compound & symmetry & functional & remark & log moment slope with log volume & hydrostatic bulk modulus [GPa] \\
\hline
intermetallic Zr$_4$Co$_7$Ga$_6$ & Im$\bar{3}$m & DFT-r2SCAN & - & 2.13 & 137 \\
dysprosium manganese boride DyMnB$_4$ & Pbam & DFT-r2SCAN & 4f moments left out & 2.51 & 189 \\